We ran ωB97X-D3(BJ) on the pre-reaction complex of the gas-phase protolysis InF2I + HI → InFI2 + HF (multiplicity: singlet) and found that its In-F distance (bond that the reaction breaks) is 1.96 Å, its In-F Mayer bond order (bond that the reaction breaks) is 0.79, its H-I distance (bond that the reaction breaks) is 1.61 Å, its H-I Mayer bond order (bond that the reaction breaks) is 0.95, its In-I distance (bond that the reaction forms) is 2.93 Å and its In-I Mayer bond order (bond that the reaction forms) is 0.37.